Simulation summary

Within RPBE//rev-vdW-DF2, Si₂H₆ on the (111) surface of iridium precovered with 11.6 fluorine atoms per nm² (supercell area of 1.03 nm²) (remark: the same calculation in rev-vdW-DF2 missed its lab check on clean surfaces; a pose with a barely broken bond is lower; an adsorbate has partly split; an adsorbed state may be short-lived; it may split as it lands) is found to have an adsorption energy E_ads (negative = bound) of -1.88 eV.
Within PBE0-D3(BJ), gaseous Sn(nPr)4 is found to have a distance from the central Sn to the ligand C atom of 2.169 Å, a partial charge on the central Sn from IAO population analysis of 1.04 e and a QTAIM charge on the central Sn of 1.53 e.
isolated Al adatom on an unsupported InSe monolayer was studied in hybrid DFT (HSE06), where its favored charge state with the Fermi energy at the gap centre equals 1 e, its highest thermodynamically stable charge state equals 1 e and its most negative thermodynamically stable charge equals 0.00 e.
an unsupported MgO(100) film (NaCl structure, Fm-3m, 12 cation layers) (unpassivated) was studied in r2SCAN+rVV10 (remark: not checked against measurements; the k-mesh can miss a band edge), where its VBM depth below the mean vacuum level of the two faces equals 5.46 eV, its mean of the top- and bottom-surface EAs equals 1.20 eV and its theoretical bandgap energy (counting any surface states) equals 4.26 eV.
Within HSE06 ΔSCF on r2SCAN geometries, an In atom (with a share of the trapped electrons; neighbours O at 2.17, 2.21, 2.30, 2.34 and 2.39 Å; nearest metal Zn at 3.11 Å; 2.78 Å from the defect) at interstitial H (charge -1; as a hydroxyl; nearest metals Zn at 2.4 Å, In at 2.6 Å, In at 2.7 Å, In at 2.7 Å and In at 2.8 Å) in amorphous 5:1:3 indium-gallium-zinc oxide (remark: not checked against measurements; a learned potential made the glass; it may ionize in a larger cell; metals trap two of the electrons, and in HSE06 such forms are almost never as stable as charge +1; without the cell's charged background, about 0.2 eV higher per unit of positive charge) is found to have an In 3d binding energy relative to the average for indium in the defect-free film of -0.17 eV.
Within LAK on r2SCAN geometries, a Ga atom (bonded to 5 O; 2.51 Å from the defect) at interstitial H (charge -1; as a hydroxyl; nearest metals Ga at 2.4 Å, Ga at 2.5 Å, Ga at 2.5 Å, Ga at 2.6 Å and Ga at 2.9 Å) in amorphous Ga2O3 (remark: such values missed their lab check; a learned potential made the glass; metals trap two of the electrons, and in HSE06 such forms are almost never as stable as charge +1) is found to have a C_Q(⁷¹Ga) of 7.1 MHz.
Within PBE0-D3(BJ)//ωB97X-D3(BJ), the gas-phase reaction Al(CH3CH(CH3)O)(CH3)2 + Si(O)(OSiH3)2 → Al(OSi(OSiH3)2(OCH(CH3)2))(CH3)2 (second reactant: a molecular model of a silanone, which is an Si=O; surface modeled: silica) (remark: not checked against measurements; the new group bends back onto the metal, which a surface may not allow) is found to have a ΔH_rxn at 298 K of -341.4 kJ/mol.
Within optB88-vdW//r2SCAN+rVV10, the reaction Ru(tmm)(CO)3 → C7H5O3Ru* + H* (by C-H scission; Ru(tmm)(CO)3 = tricarbonyl(trimethylenemethane)ruthenium) at a full inhibitor layer of aniline (bound by aniline → C6H6N* + ½ H2; 2.0 per nm²) on bare Co(0001) (1.47 nm² cell) (remark: not checked against measurements; the inhibitors move aside, over an unknown barrier) is found to have an E(adsorbed products) − E(separated reactants) of -2.17 eV.
the CN adsorbate layer on the mixed Mo–N termination of β-Mo₂N(001) (supercell area of 1.08 nm²) was studied in r2SCAN+rVV10//rev-vdW-DF2 (remark: not checked against measurements; the surface itself rearranges), where its coverage-dependent average formation energy per adsorbate, θ = 10.2 nm⁻², relative to CH₄, NH₃ and H₂ in the gas phase equals 2.63 eV, its coverage-dependent average formation energy per adsorbate, θ = 11.1 nm⁻², relative to CH₄, NH₃ and H₂ in the gas phase equals 2.80 eV and its coverage-dependent average formation energy per adsorbate, θ = 13.0 nm⁻², relative to CH₄, NH₃ and H₂ in the gas phase equals 3.06 eV.
A Zn atom (bonded to 3 O; 3.97 Å from the defect) at an O vacancy (charge +2; the missing O was bonded to 1 Ga and 3 Zn; nearest metals Ga at 2.5 Å, Zn at 2.6 Å, Zn at 2.7 Å, Zn at 2.8 Å and Ga at 3.6 Å) in amorphous Ga-Zn oxide (Ga:Zn = 1:1) was studied in DFT (r2SCAN) (remark: such values missed their lab check; a learned potential made the glass; includes a lasting rearrangement of the glass), where its C_Q(⁶⁷Zn) equals 53.8 MHz and its electric-field-gradient (EFG) asymmetry η equals 0.38.
Within DFT (r2SCAN), Ge_Ga at the (110) APB in GaP (gallium phosphide) (F4̄3m) (with an in-plane translation away from the ideal structure, q = +1) is found to have a Bader charge of Ge at the site nearest the fault plane of 0.46 e, a dNN(Ge), site closest to fault plane of 2.344 Å, a germanium Bader net charge away from the fault (bulk-like site) of 0.77 e and a nearest-neighbor distance of Ge far from the fault of 2.345 Å.
an adlayer of atomic F on Si-terminated IrSi(011) (axes b < a < c) (1.57 nm² cell) was studied in rev-vdW-DF2 (remark: not checked against measurements), where its average formation energy per adsorbate at a coverage of 0.6 nm⁻², relative to gas-phase F₂ equals -4.34 eV, its average formation energy per adsorbate at a coverage of 2.5 nm⁻², relative to gas-phase F₂ equals -4.33 eV and its average formation energy per adsorbate at a coverage of 5.1 nm⁻², relative to gas-phase F₂ equals -4.26 eV.
Within DFT (PBEsol), stage-1 potassium graphite (r2SCAN-relaxed structure, a < b < c) is found to have an areal ballistic conductance for transport normal to the (001) plane of 0.0791 ×10¹⁵ S/m², an areal ballistic conductance for transport normal to the (100) plane of 0.491 ×10¹⁵ S/m², an areal ballistic conductance for transport normal to the (010) plane of 0.469 ×10¹⁵ S/m², an areal ballistic conductance for transport normal to the (110) plane of 0.471 ×10¹⁵ S/m², an areal ballistic conductance for transport normal to the (101) plane of 0.479 ×10¹⁵ S/m² and an areal ballistic conductance for transport normal to the (011) plane of 0.437 ×10¹⁵ S/m².
Within optB88-vdW//rev-vdW-DF2, the reaction NiCp2* + H* → Ni(Cp)* + CpH* on Ni-terminated δ-Ni2Si(100) (axes b < a < c) (remark: this method puts whole depositions too far uphill) is found to have a reaction energy for separately adsorbed reactants and products of -2.81 eV.
one Ga atom on a free-standing 1H-MoS₂ monolayer with an S tetravacancy, two adjacent sites vacant in both the top and bottom faces was studied in HSE06+rVV10 on r2SCAN+rVV10 geometries (remark: the same calculation in r2SCAN+rVV10 missed its lab check), where its binding strength at the deepest site, measured from the isolated atom (positive if bound) equals 3.07 eV, its saddle-point energy for passing through, measured from the free-atom limit equals -2.13 eV, its lowest-energy-site energy with respect to an adatom on the pristine monolayer equals -1.56 eV and its energy at the through-sheet saddle point with respect to an adatom on the defect-free sheet equals -0.62 eV.
Within DFT (PBEsol), Sc-doped polar orthorhombic HfO₂ (Pca2₁) with Sc on 6.25% of cation sites and charge-compensating vacancies on 1.56% of O sites ((001) film, biaxial strain ε = 0%, one quasi-random cation arrangement in a Hf₃₀Sc₂O₆₃ cell) (remark: not checked against measurements) is found to have a unit-cell parameter a of 5.221 Å, a b lattice parameter of 5.017 Å and a cell length c of 5.053 Å.
A missing Hf atom in o-hafnium oxide (Pca2₁) (charge-state-specific ground-state geometry) was studied in DD-r2SCAN (remark: a doubtful state; not checked against measurements), where its algebraically smallest eigenvalue of Pij, the elastic dipole tensor, in the -4 charge state with EF at the valence-band edge (positive if the crystal expands) equals 8.2 eV, its intermediate principal component of the defect elastic dipole in charge state -4, Fermi energy at the valence-band maximum, positive for a defect that expands the host equals 20.0 eV and its maximum principal elastic dipole, charge -4, EF − E_VBM = 0 (positive for expansion) equals 21.1 eV.
Within HSE06-D3(BJ)//r2SCAN+rVV10, the reaction Si-H* + SiH2(NEt2)2 → Si-SiH2(NEt2)* + HNEt2 (ligand exchange on a hydrogen-ended surface) on Si(100)-(2×1):H, one H per surface dimer atom (1.18 nm² supercell) (remark: not checked against measurements; the by-product is still bonded) is found to have a reaction energy excluding product desorption (separated reactants to adsorbed products) of -0.14 eV and a desorption energy E_des (gaseous product) of 0.02 eV.
Within PBEsol ΔSCF on r2SCAN+rVV10 geometries, an N atom (in C4H12N2Zr; bonded to 2 C and Zr; accepting an H bond from O; one of 2 alike) of the adsorbed product of the step O-H* + O-Zr(NMe2)3* → (O)2Zr(NMe2)2* + HNMe2 (earlier: Zr(NMe2)4 binds at O-H and loses NMe2 as HNMe2) on hydroxylated (0001) surface of α-Al₂O₃ with a bridging OH density of 15.3 nm⁻² (coverage = 0.73/nm2) (remark: its lab check passed, but had no case like this; the product may have lower forms) is found to have a N 1s core-electron binding energy (CEBE) from the adsorbate-free substrate's vacuum level on a scale anchored to one measured line of 401.77 eV.
Within r2SCAN-D4//ωB97X-D3(BJ), gaseous Fe(acac)⁻ (quintet, anion of: (acetylacetonato)iron) (remark: the triplet is spin-contaminated, so the true gap may differ much) is found to have an E(triplet) − E(quintet) of 0.03 eV.
Within optB88-vdW on rev-vdW-DF2 geometries, an ordered monolayer of the alcohol C8H18O (R-OH → RO* + ½ H2, R = octyl) on (0001) face of bare ruthenium (5.29 molecules per square nanometre, with 1 in the computational cell) (remark: this kind of calculation missed its lab check; such changes were mostly too negative; noisy by about 0.05 eV) is found to have a WF shift vs. uncoated substrate of -2.16 eV.
AlBrI₃(a) → AlI₃(a) + Br(a) on the Al-terminated (110) face of Al₃Ta was studied in r2SCAN+rVV10//rev-vdW-DF2 (remark: this method puts whole depositions too far uphill; a bond is so stretched that an adsorbate may be little more than its pieces), where its reaction energy for separately adsorbed reactants and products equals -0.72 eV.
Within PBE0-D3(BJ), gaseous MoH5 is found to have a dipole moment of 1.23 D, an E_HOMO of -6.95 eV, a theoretical HOMO–LUMO gap of 4.45 eV, an E_ZPVE of 89.8 kJ/mol, a standard absolute molar entropy, 298 K of 259 J/(mol K) and a harmonic vibrational frequency of the most intense IR band of 1890 1/cm.
an O vacancy with added N near the interface of amorphous Al2O3 on amorphous InGa3Zn2O8 (0.8 Å into the amorphous InGa3Zn2O8 from interface 2) was studied in TASK (remark: one site in one model; the glass itself may hold the carrier; includes a wider rearrangement of the stack; the same calculation in HSE06 missed its lab check), where its thermodynamic transition level ε(+4/+3) relative to the valence band maximum of amorphous InGa₃Zn₂O₈ equals 0.38 eV and its thermodynamic transition level ε(+3/+1) relative to the valence band maximum of amorphous InGa₃Zn₂O₈ equals 0.29 eV.